Calculations on the gas-phase dissociative ionization e⁻ + CuCl(py) → Cu(py)⁺ + Cl + 2 e⁻ (py: pyridine) with B2GP-PLYP-D3(BJ)//ωB97X-D3(BJ) (remark: not checked against measurements) yield a thermochemical threshold Eth(0 K) of 10.44 eV.
Calculations on the gas-phase dissociative ionization e⁻ + Ir(SiH3)(CO)3 → Ir(SiH3)(CO)2⁺ + CO + 2 e⁻ with CCSD(T)//ωB97X-D3(BJ) (remark: not checked against measurements) yield a thermochemical threshold Eth(0 K) of 9.69 eV.
With ωB97M-V//ωB97X-D3(BJ), we obtain for the gas-phase dissociative ionization e⁻ + WO2(OMe) → WO2⁺ + OCH3 + 2 e⁻ (remark: not checked against measurements) a thermochemical threshold Eth(0 K) of 13.68 eV.
With r²SCAN-D4//ωB97X-D3(BJ), we obtain for the gas-phase dissociative electron attachment e⁻ + Fe(allyl) → Fe⁻ + allyl (remark: not checked against measurements; a ground state's spin is unsure) a thermochemical threshold Eth(0 K) of 1.23 eV.